First-principles data

When a Cl atom (in Cl2Sb; bonded to Sb; one of 2 alike) of the adsorbed product of the step Si-H* + SbCl3 → Si-SbCl2* + HCl on hydrogen-passivated Si(100)-2×1 surface with a single H on every dimer atom (adsorption density 0.85 nm⁻²) is calculated with r2SCAN+rVV10 (remark: the product may have lower forms), the chlorine–antimony bond length is 2.37 Å and the height relative to the topmost heavy atom of the surface before adsorption is 2.0 Å.